DFT results

HSE06 hybrid DFT predicts that a sulfur atom occupying an arsenic lattice site in Ti2Ru3As2 (space group R3m, no. 160) (crystallographic site 3a located at 0, 0, 0.74) has an ε(+/-) − E_v of 0.72 eV and an E_c − ε(+/-) of 0.17 eV.

DD-RSH-CAM gives a tungsten atom occupying an antimony lattice site in CuSbS3 (space group R-3, no. 148) an ε(+/0) − E_v of 0.63 eV and an E_c − ε(+/0) of 0.48 eV.